First-principles data

| formula | space group | system | method | result |
|---|---|---|---|---|
| KSnFI2 | P21/m | sheet, 1 layer | HISS | calculated lowest direct band-gap energy E_dir 3.801 eV; hole eff. mass (directional harmonic avg.) 0.645 m₀ |
| CdZn₂SSe₂ (100) surface | I4̄m2 | 10.0 Å thick film | HISS | calculated lowest direct band-gap energy E_dir 2.897 eV |